Cu12Cd6ThGe5Te24 (C2) was studied in HSEsol, where its enthalpy of formation equals -0.31 eV per atom.
Within r²SCAN, a (21-31) slab of CuIr2O6 (P321, #150) is found to have a surface energy per unit area of 1.58 J/m².
Within r²SCAN, SrLaZnTaO6 (P2_1, #4) is found to have a V/N of 12.8 Å^3/atom.
Within r²SCAN+rVV10, Sc3SbSe6 (C2/m) is found to have a bulk modulus of 48 GPa.
InCrNbO7 (R-3, #148) was studied in r²SCAN+rVV10, where its shear modulus G equals 31 GPa and its modulus of elasticity equals 77 GPa.
Within r²SCAN, a neutral v_Si center in Gd8Si4O19 (P2_1, #4) (Si-rich limit) is found to have an E_f of 0.38 eV.
Sc6As5Se (R3m, #160) was studied in r²SCAN, where its V/N equals 20.7 Å^3/atom.
Within r²SCAN, Lu2Pd2In (P4/mbm, #127) is found to have a bulk modulus of 101 GPa.
In2AlO4F (Pnma) was studied in r²SCAN+rVV10, where its bulk modulus equals 171 GPa.
Sc2Zr3ZnSb3 (P6_3/mcm, #193) was studied in r²SCAN+rVV10, where its V/N equals 20.8 Å^3/atom.
Within r²SCAN, the (112) surface of CsAlAs4 (Pnma) is found to have a surface energy per unit area of 0.50 J/m².
Within r²SCAN+rVV10, a (010) slab of SbAsO3 (P2_1/c, #14) is found to have an ionization potential (IP) of 5.74 eV.